Simulation summary

At the optB86b-vdW level, Pb2F2ClBr (P4mm) (under uniaxial strain of -3% in the [100] direction) shows a calculated minimum direct energy gap of 2.991 eV.

At the HSE06 hybrid DFT level, SnSiC2 (P-6m2) (at the lattice parameters of GeSiC2) shows a calculated minimum direct energy gap of 1.864 eV.